- CdS2O7 [P-1], on the lattice of MgS2O7: HSE06 computed bandgap 6.44 eV
- LuNbO4 [I41/amd]: r2SCAN bulk elastic modulus 145 GPa
- LuPdSn2 [P4/nmm]: PET-OMat-S (machine-learned potential) lowest q = 0 optical phonon frequency ν_opt (minus sign if imaginary) 42.79 cm⁻¹
- Pd5InSb [P4/mmm]: PET-OMAD-S (machine-learned potential) C44 72.01 GPa, Poisson's ratio (Voigt–Reuss–Hill average) 0.346, polycrystalline longitudinal elastic wave velocity vl 4.503 km/s, isotropic aggregate VS 2.183 km/s, Debye temperature ΘD from the average sound velocity 284.4 K
- Ge2SnS2Te [I4/mmm]: PBEsol volume 23.8 Å^3/atom
- Al2TaN3O [Immm]: PBEsol heat of formation -0.55 eV per atom
- Rb2AuCuTe2 [C2/m]: PET-OMat-S+D3(BJ) (machine-learned potential) modulus of rigidity (Hill average) 4.18 GPa, aggregate Young's modulus Y (VRH) 11.45 GPa, Poisson's ratio (Voigt–Reuss–Hill average) 0.369, polycrystalline longitudinal elastic wave velocity vl 1.991 km/s, isotropic aggregate VS 0.906 km/s, Debye temperature ΘD from the average sound velocity 90.99 K
- Sc3BiO7 [Cmcm]: SevenNet-0 (machine-learned potential) (remark: without LO-TO splitting) maximum zone-center phonon frequency (no LO-TO splitting) 724 cm⁻¹